Computed values

formula; symmetry; system; method; remark; result
diamond (C); -; sodium on a lattice site, most stable geometry for each charge state; HSE06; the spin is unsure; "CTL (0/-1) referenced to the valence band edge, cell volume changed hydrostatically by -1.5% 3.323 eV; CTL (0/-1) referenced to the valence band edge, cell volume changed hydrostatically by +1.5% 3.303 eV; ε(0/-1) − E_VBM at -2% (001) biaxial strain, lowest-energy orientation 3.142 eV; ε(0/-1) − E_VBM at +2% (001) biaxial strain, lowest-energy orientation 2.979 eV; (0/-1) charge transition level above the VBM at -1% strain under uniaxial stress along [110], most favorable defect orientation 3.266 eV; (0/-1) charge transition level above the VBM at +1% strain under uniaxial stress along [110], most favorable defect orientation 3.239 eV"
an extra Cu atom in amorphous Cu50Ta50; -; relaxed from the largest voids, mean over sites; PBEsol on r²SCAN geometries; "not checked against measurements; a learned potential made the glass"; "E_sol vs. bulk Cu 0.53 eV; formation energy of the saddle-point configuration of the lowest-barrier hop, with μ_Cu = E(bulk Cu) 1.46 eV"
gaseous NiF(OH); -; name: fluoro(hydroxo)nickel; ωB97X-D3(BJ); -; "distance between Ni and F 1.734 Å; distance between Ni and O 1.716 Å; F-Ni-O bond angle 179 °"
formation of SiFN(CH3)2* and an adsorbed fluorine atom from SiF2N(CH3)2* on silicon-terminated C49-type TiSi2(021) (Miller indices for a < c < b); -; -; r²SCAN+rVV10//rev-vdW-DF2; the same calculation in rev-vdW-DF2 missed its lab check; reaction barrier measured from the adsorbed reactant 0.59 eV
the reaction CH3N* → CH3* + N* on Al/Rh-terminated RhAl(110); -; -; rev-vdW-DF2; not checked against measurements; reaction energy for separately adsorbed reactants and products 0.75 eV
Cu; Fm-3m, #225; (111) cleavage through a layer of substitutional P on Cu sites, 4.52 P atoms/nm² (1 per 4 primitive surface cells), charge-neutral supercell, cleaved between atomic layers 2.06 Å apart; r2SCAN; -; energy per unit area to pull the two halves far apart without relaxation 2.459 J/m^2
bare Mo(110); -; "reaction [C5H13O2Si]* + Hf(NMe2)4 → NMe2* + [C5H13O2Si]Hf(NMe2)3* (Hf(NMe2)4 = tetrakis(dimethylamido)hafnium) at a full inhibitor layer of trimethoxy(propyl)silane (bound by Si(nPr)(OMe)3 → SiC5H13O2* + CH2O* + ½ H2; 2.0 per nm²), 1.54 nm² cell"; r²SCAN+rVV10; "not checked against measurements; a product has no bond to the surface, and might desorb; other bonds change too"; reaction energy before product desorption, relative to the separated reactants 0.03 eV
dissociation of adsorbed SiHOC(CH3)(CHC(CH3)(O)) into acac* and SiH* on Ir(211); -; acac: acetylacetonate; harmonic transition-state theory on RPBE//rev-vdW-DF2; -; "200 °C forward rate constant, log10(k/s⁻¹) 8.1; 300 °C forward rate constant, log10(k/s⁻¹) 9.0; 400 °C forward rate constant, log10(k/s⁻¹) 9.6; log10 of the reverse reaction rate per site in s⁻¹ at unit coverages and 300 °C 1.4"
parallel bilayer of PtS2 on H-MoTe2 in AbA BcA stacking; -; stacking written from the bottom layer up, anion sites capitalized, lattice mismatch fully accommodated by strain; rev-vdW-DF2; "not checked against measurements; sensitive to the choice of valence shells"; van der Waals gap (distance between facing atomic planes) 3.004 Å
aqueous-phase scission of the germanium–silicon bond in GeH(SiH3)2-SiH3 (a molecular model for SiGe) by HF; -; direct reaction in 1 M etchant without forming an adduct, 3 extra explicit solvent waters; ωB97M-V/SMD//B3LYP-D4; "this method missed its lab check; ωB97M-V's barriers for Ge and SiGe are far above those from measured etch rates"; "gas-phase electronic contribution to the activation free energy at 25 °C 168.5 kJ/mol; implicit solvation contribution to the free energy barrier at 25 °C -25.5 kJ/mol; ZPE correction to the activation free energy at 25 °C -6.1 kJ/mol; thermal enthalpy term in the activation free energy at 25 °C 1.0 kJ/mol; entropy term (-TΔS) of the free energy barrier at 25 °C 49.2 kJ/mol"
bilayer of GaSe-type In2SSe (S-In-In-Se from the bottom) on InSe midway between AbbA BccB and AbbA CaaC stacking; -; stacking written from the bottom layer up, anion sites capitalized, lattice mismatch fully accommodated by strain; rev-vdW-DF2; not checked against measurements; electrostatic potential of the top vacuum region relative to the bottom one 174.0 mV
gas-phase dissociative electron attachment e⁻ + Ti(NH2)(NMe2)2 → Ti(NH2)(NMe2) + NMe2⁻; -; -; B2GP-PLYP-D3(BJ)//ωB97X-D3(BJ); "not checked against measurements; a structure keeps a stray imaginary mode"; thermochemical threshold E_th(0 K) 3.19 eV